r²SCAN+rVV10 gives a loss peak (mostly the O-H stretch of hydrogen-bonded OH bonded to Mo) in the infrared difference spectrum (after less before, reacting groups only, field normal to the surface, 20 cm-1 line width) of the step O-MoCl3(OH)* + H2O → O-MoCl2(OH)2* + HCl (earlier: MoCl5 binds at O-H and loses Cl as HCl, then H2O replaces the grafted group's Cl with OH, releasing HCl) on α-cristobalite SiO2(101) with 4.9 single silanols per nm² (1.6 nm² cell) (remark: such values missed their lab check in r2SCAN+rVV10; the product may have lower forms) a harmonic wavenumber of 3057 cm-1.

rev-vdW-DF2 predicts that the band of the Al-O stretch of O bonded to Al, Ga and Zn (mixed with the Ga-O stretch of O bonded to Al, Ga and Zn; skeletal bend at Zn bonded to five O; one mode per cell) at the reacting site before the step AlMe2* → AlMe* + Me* (earlier: AlMe3 monomer dissociates at its bond to Me) on clean a-InGaZnO4 (1.2 nm² surface cell) (remark: such values missed their lab check in r2SCAN+rVV10; one small patch, and a learned potential made the glass) has a harmonic wavenumber of 837 cm-1.

PBEsol at r²SCAN's lattice predicts that an Al substitutional on Zn adjacent to a Na substitutional on Zn (Al_{Zn}–Na_{Zn}) in zinc blende ZnS (charge 0, Cs symmetry, local vibrational mode: the highest of 5 found about its light atoms, mainly a stretch of S-Al) (remark: the defect has a further local mode, which wasn't calculated) has a harmonic wavenumber (64-site cell, one k-point) of 454 cm-1.

rev-vdW-DF2 predicts that the band of the C-C stretch of CH bonded to two C and Ru (the lower in wavenumber of 2 such; one mode per cell) at the reacting site after the step N-H* + RuCp2 → N-Ru(C5H5)* + CpH on (0001) face of beta-Si3N4 carrying 6.0 NH2 sites and 6.0 NH sites per nm² (1.5 nm² surface cell) (remark: such values missed their lab check in r2SCAN+rVV10; the product may have lower forms) has a harmonic wavenumber of 1093 cm-1.

r²SCAN+rVV10 gives a loss peak (mostly the O-H stretch of OH bonded to Hf) in the infrared difference spectrum (after less before, reacting groups only, field normal to the surface, 20 cm-1 line width) of the step O-H* + InMe3 → O-InMe2* + CH4 on hydroxylated m-HfO2(-111) surface (OH coverage: 2.3 nm⁻² terminal, 2.3 nm⁻² bridging) (1.3 nm² surface cell) (remark: such values missed their lab check in r2SCAN+rVV10; noisy force constants; the product may have lower forms) a harmonic wavenumber of 3809 cm-1.

r²SCAN+rVV10 gives the band of the C-H stretch of CH3 bonded to N (mixed with the antisymmetric C-H stretch of CH3 bonded to N; the higher in wavenumber of 2 such; 3 modes per cell) at the reacting site after the step Ti(NMe2)4 → Ti(NMe2)3* + NMe2* on Ir(111) with no preadsorbed species (1.0 nm² surface cell) (remark: such values missed their lab check in r2SCAN+rVV10; the product may have lower forms) a harmonic wavenumber (intensity-weighted mean) of 2994 cm-1, an anharmonic wavenumber (Morse estimate) of 2859 cm-1 and a harmonic wavenumber with D in place of H of 2199 cm-1.

DFT (PBEsol) gives the band of the In-O stretch of OH bonded to Hf and In (mixed with the symmetric In-O stretch of OH bonded to three In; one mode per cell) at the reacting site after the step O-H* + HfCl4 → O-HfCl3* + HCl on hydroxylated bixbyite In2O3(111) slab carrying 3.4 bridge-bonded OH per nm² (1.8 nm² surface cell) (remark: such values missed their lab check in r2SCAN+rVV10; the product may have lower forms; less sure, as it couples to atoms that were held) a harmonic wavenumber of 387 cm-1.

PBEsol at r²SCAN's lattice gives a N substitutional on O adjacent to a Na substitutional on Zn (N_{O}–Na_{Zn}) in zincite (ZnO) (charge +4, C1 symmetry, local vibrational mode: the 3rd highest of 5 found about its light atoms) (remark: its lab check passed, but had no case like this; further local modes may be missing) a harmonic wavenumber of 820 cm-1.

DFT (PBEsol) predicts that the band of the Al-C stretch of CH3 bonded to Al and Mo (mixed with the Mo-C stretch of CH3 bonded to Al and Mo; one mode per cell) at the reacting site after the step AlMe3 → AlMe2* + Me* on bare Mo(110) (1.1 nm² cell) (remark: such values missed their lab check in r2SCAN+rVV10; the product may have lower forms) has a harmonic wavenumber of 454 cm-1.

DFT (PBEsol) predicts that the band of the Ru-F stretch of F bonded to Ru and W (mixed with the skeletal bend at W bonded to five F and three Ru; one mode per cell) at the reacting site before the step WF5* → WF4* + F* (earlier: WF6 dissociates at its bond to F) on bare Ru(0001) (1.0 nm² cell) (remark: such values missed their lab check in r2SCAN+rVV10) has a harmonic wavenumber of 313 cm-1.

rev-vdW-DF2 gives the band of the O-H stretch of weakly hydrogen-bonded OH bonded to two Al (the higher in wavenumber of 2 such; one mode per cell) at the reacting site before the step O-SiMe3* + Al2Me6 → O-Al2Me5* + SiMe4 (earlier: SiMe3(NMe2) binds at O-H and loses NMe2 as HNMe2) on hydroxylated α-Al2O3(0001), with 15.3 bridging OH per nm² (1.4 nm² cell) (remark: such values missed their lab check in r2SCAN+rVV10) a harmonic wavenumber of 3753 cm-1.

rev-vdW-DF2 predicts that the band of the Ge-Cl stretch of Cl bonded to Ge (one mode per cell) at the reacting site after the step SiHCl3(g) → SiHCl2* + Cl* (at two bonded surface atoms (bare Ge and bare Ge)) on Si(110) slab with H atoms on the remaining surface sites (1.3 nm² surface cell) (remark: the product may have lower forms) has a harmonic wavenumber of 349 cm-1.

RPBE at r²SCAN's lattice gives interstitial N in wurtzite AlN in P63mc (charge 0, Cs symmetry, local vibrational mode: the only one, mainly a stretch of N-N) a harmonic wavenumber of 1216 cm-1.

DFT (r2SCAN) gives a Be substitutional on Al adjacent to an As-site vacancy (Be_{Al}–V_{As}) in cubic AlAs (charge -1, Cs symmetry, local vibrational mode: the 2nd highest of 3) a harmonic wavenumber of 546 cm-1 and a harmonic wavenumber (64-site cell, one k-point) of 539 cm-1.

RPBE at r²SCAN's lattice gives an In substitutional on Zn adjacent to interstitial H (In_{Zn}–H_{i}) in zinc blende ZnSe (charge 0, C3v symmetry, local vibrational mode: the 2nd highest of 2, a bend or wag of H across its bond to In, 2-fold degenerate) a harmonic wavenumber (64-site cell, one k-point) of 670 cm-1.

DFT (r2SCAN) gives P on N's site next to interstitial N in wurtzite GaN in P63mc (charge +1, C1 symmetry, further mode above the host's phonon bands: the only one, largest on an N with 4 Ga as neighbours) a harmonic wavenumber of 757 cm-1.

RPBE at r²SCAN's lattice gives interstitial N (N_{i}) in cubic GaAs (charge +1, Cs symmetry, local vibrational mode: the 3rd highest of 3) (remark: the structure may be metastable in r2SCAN; may lie within the host's longitudinal optical band) a harmonic wavenumber (64-site cell, one k-point) of 312 cm-1.

DFT (PBEsol) predicts that the band of the O-H stretch of weakly hydrogen-bonded OH bonded to two Zr (one mode per cell) at the reacting site after the step O-H* + MoO2Cl2 → O-MoO2Cl* + HCl on hydroxylated monoclinic ZrO2(001) slab carrying 7.5 bridging OH groups per square nanometer (1.1 nm² surface cell) (remark: such values missed their lab check in r2SCAN+rVV10; the product may have lower forms) has a harmonic wavenumber of 3533 cm-1.

rev-vdW-DF2 predicts that the band of the antisymmetric La-O stretch of O bonded to Hf and three La (mixed with the Hf-O stretch of OH bonded to Hf and two La; skeletal bend at La bonded to eight O; one mode per cell) at the reacting site before the step O-HfCl3* + H2O → O-HfCl2(OH)* + HCl (earlier: HfCl4 binds at O-H and loses Cl as HCl) on hydroxylated hexagonal La2O3(0001), with 10.0 OH per nm² (1.2 nm² cell) (remark: such values missed their lab check in r2SCAN+rVV10; one of several forms of this termination) has a harmonic wavenumber of 412 cm-1.

DFT (r2SCAN) predicts that a N substitutional on O adjacent to an O-site vacancy (N_{O}–V_{O}) in Cu2 O1 in Pn-3m, cubic (charge -1, Cs but nearly C3v symmetry, local vibrational mode: the 2nd highest of 3) (remark: its lab check passed, but had no case like this; the structure may be metastable in r2SCAN) has a harmonic wavenumber of 699 cm-1 and a harmonic wavenumber (¹⁵N in place of ¹⁴N at the defect's N) of 681 cm-1.